Simulation summary

At the PBEsol level, orthorhombic La2Rh (space group Pnnm, no. 58) shows a bulk modulus K of 43 GPa.
Experiment gives ZnGa2O4 (spinel, Fd-3m) a bulk modulus of 233 GPa. According to MACE-MPA-0 (machine-learned potential), ZnGa2O4 (space group Imma) has a bulk modulus K of 173 GPa.
According to PBEsol, monoclinic Ca4TeSI2 (space group P2/m, no. 10) has a bulk modulus K of 35 GPa.
According to HISS, TaNiTi2 (space group P4/mmm) has a bulk modulus K of 178 GPa.